Q: What does diffusion Monte Carlo on cohesion (with LDA's fixed nodes, against r2SCAN) give for AlPO4 in #82?
A: The DMC correction to E_coh is 0.03 eV atom⁻¹.

Q: What does HSE06 give for Ba3PtI4 in P63/m?
A: The theoretical minimum direct band gap is 0.88 eV.

Q: What does r2SCAN give for CaMg3Se4 in #156?
A: The calculated density is 3.33 g/cm³, the energy relative to competing phases is 73 meV/atom and the cohesive energy per atom is 3.78 eV atom⁻¹.

Q: What does r2SCAN+U give for Cs2AgFeF6 in #225?
A: The calculated density is 5.22 g/cm³ and the energy relative to competing phases is -31 meV/atom.

Task: estimate the r2SCAN result for Fe4Ni5As5 in #82.
Answer: cell volume per atom 15.0 Å^3/atom

Q: What does r2SCAN+U give for UV2O6 in #2?
A: The net magnetization is 0.44 Bohr magnetons per atom.

Q: What does r2SCAN+U give for Fe3VO6 in #33?
A: The formation energy from the elements is -1.88 eV atom⁻¹.

Task: estimate the r2SCAN result for ZnSi2N2Br4 in #4.
Answer: formation energy from the elements -1.09 eV atom⁻¹